crystal; space group; method; remark; electron effective mass m* [m_e]
α-lithium nitride; -; DFT (PBEsol); doubtful; 0.31
AlB3N2P2; Imm2; DFT (PBE); -; 0.67
InAlO3; R32; DFT (PBEsol); -; 0.26
Ga3AlIn2N6; P31m; WC; -; 0.13
ZrSnGe2O8; C222; WC; -; 0.38
Na4MgTe2Br2; I4/mmm; DFT (PBE); -; 0.32
Rb2N2O3SeS2; Pm; DFT (PBEsol); -; 1.19
Ga2SeS; P63mc; GLLB-SC; doubtful; 0.50